Simulation summary

Q: What does DFT (PBEsol) give for a film with its surfaces parallel to the (0001) planes of Ag3Cu (t ≈ 9 Å, outermost Ag atoms replaced with Mg)?
A: The work function Φ is 4.2 eV.

Task: estimate the MACE-MPA-0 (machine-learned potential) result for orthorhombic Sr3SiS (#74).
Answer: V/N 34 Å³ per atom

Q: What does PET-MAD-S 1.6+D3(BJ) (machine-learned potential) give for monoclinic LuClBr2 (#12)?
A: The E_f is -2.4 eV per atom.

Task: estimate the r2SCAN meta-GGA result for the orthorhombic BeZn2S3(010) surface (#44) (11.0 Å thin film).
Answer: surface energy γ 0.6 J m-2

Q: What does DFT (PBEsol) give for orthorhombic BaSrSi3 (#38) (remark: doubtful: the cell and its end members may not have kept one structure)?
A: The mixing energy relative to Sr2Si3 and Ba2Si3 in the Cmcm structure is 10.85 meV/atom.

Q: What does PET-OMat-S (machine-learned potential) give for the tetragonal Y3ScAg2(101) surface (#123) (13.6 Å thin film)?
A: The surface energy γ is 1.0 J m-2.

Task: estimate the BEEF-vdW result for tetragonal TaB2 (#141).
Answer: density of states within about 0.2 eV of the Fermi energy 0.304 states/eV per atom

Task: estimate the PET-OMAD-S (machine-learned potential) result for a neutral copper vacancy defect in tetragonal NbVCu2Ge4 (#99) (32 atoms per supercell, pure elements as reference).
Answer: formation enthalpy 0.6 eV

Q: What does HSE06 hybrid DFT give for the (100) surface of Hf3NiGe2 (Pnma) (15.9 Å film) (remark: doubtful: it includes the strain energy of another functional's geometry)?
A: The surface energy γ is 1.9 J m-2.

Q: What does DFT-LDA give for the (100) surface of YTaGe (P4/nmm) (4.0 Å film) (remark: doubtful: it includes the strain energy of another functional's geometry)?
A: The surface energy γ is 1.9 J m-2.

Task: estimate the r2SCAN meta-GGA result for A15 Cr3Rh.
Answer: V/N 12 Å³ per atom

Task: estimate the HISS result for the monoclinic Pt5Al(100) surface (#12) (22.9 Å thin film).
Answer: work function Φ 5.5 eV

Q: What does r2SCAN meta-GGA give for a neutral ruthenium vacancy defect in 6H-perovskite Ba3LaRu2O9 (30 atoms per supercell, pure elements as reference) (remark: doubtful)?
A: The formation enthalpy is 6.7 eV.

Q: What does DFT (PBEsol) give for Pt substituting for Ir (13-fold site) in Ti5MnIr6 (Immm) (1 in 12)?
A: The ΔE_sub is -0.1 eV.

Task: estimate the r2SCAN meta-GGA result for the orthorhombic ordered GaP0.4Sb0.6(100) surface (#44) (8.3 Å thin film).
Answer: surface energy γ 0.6 J m-2

Task: estimate the HSE06 hybrid DFT result for a selenium dopant on a niobium site in fergusonite YNbO4 (sublattice concentration 1/4).
Answer: ΔE_sub 8.9 eV